DFT results

When the (100) surface of TiPtAuCu (I-4m2) (11.7 Å film) is calculated with GGA-PBEsol, the vacuum work function is 5.0 eV. We ran r2SCAN+D3(BJ)-ATM on the (101) surface of Rh5Zn (P4/mmm) (13.1 Å film) and found that its vacuum work function is 4.6 eV. When the (111) cubic Al2 C1 Y6 surface (Fm$\bar{3}$m, #225) (slab thickness = 11.1 Å) is calculated with HSE, the vacuum work function is 3.6 eV. When the (001) orthorhombic C5 Ta3 W2 surface (Immm, #71) (slab thickness = 15.5 Å) is calculated with BEEF-vdW, the vacuum work function is 4.8 eV. When the (100) tetragonal Cu2 Sm1 Sn2 surface (P4/nmm, #129) (slab thickness = 4.4 Å) is calculated with GGA-PBEsol, the vacuum work function is 4.1 eV. When the (110) tetragonal Al4 Ga4 Mg5 surface (I4/m, #87) (slab thickness = 7.7 Å) is calculated with LDA, the vacuum work function is 4.0 eV. We ran r2SCAN+rVV10 on the (11-20) surface of Co3Pd2Ni3 (R3m) (5.1 Å film) and found that its vacuum work function is 4.5 eV. We ran GGA-PBEsol on the (110) surface of ScHfIrCu (F-43m) (11.4 Å film) and found that its vacuum work function is 3.9 eV. When the (010) orthorhombic C3 Nb2 Zr1 surface (Immm, #71) (slab thickness = 9.0 Å) is calculated with optB88-vdW, the vacuum work function is 3.8 eV. We ran LDA on the (100) tetragonal Al2 Au2 Y1 surface (I4/mmm, #139) (slab thickness = 8.2 Å) and found that its vacuum work function is 4.4 eV. When the (110) orthorhombic La4 S1 Sb1 Se2 surface (Imma, #74) (slab thickness = 15.2 Å) is calculated with vdW-DF3-opt1, the vacuum work function is 3.0 eV. When the (110) surface of Ru4PdSi5 (P4/mmm) (4.1 Å film) is calculated with HSE, the vacuum work function is 4.8 eV.